Computed values

We ran B3LYP on a neutral Hg antisite on the Se site (site 3 of 4) in trigonal HgS2Se2Zn3 (P3m1, trigonal) (supercell of 48 atoms) and found that its calculated largest Eg near the Fermi energy is 1.273 eV and its calculated gap between the highest occupied and lowest unoccupied levels is 1.273 eV.